Compound & Space group & System & Method & Result & measured \\
\hline
L12 Fe3Pt & - & antimony on the iron site, 1 in 24 & r2SCAN & mean distance from the doped site to its 12 nearest neighbours 2.762 Å & - \\
rhombohedral lanthanum(III) oxide (La2O3) & R-3c & (0001) face, 10.3 Å film & HSE06 & electron affinity 0.7 eV & La2O3 (P-3m1): electron affinity = 1.9 eV \\
tetragonal ordered Hf0.5Ti1.5Cu & P4mm & - & r2SCAN & volume 16 Å³/atom & - \\
NbBr2I2 & Immm & Se substituting for I (site 1 of 2), 1 in 16 & HISS & theoretical widest gap near the Fermi level 1.798 eV; theoretical gap between filled and empty levels 1.798 eV; net spin moment of the cell 1 μB; largest spin moment on one atom 0.410 μB & - \\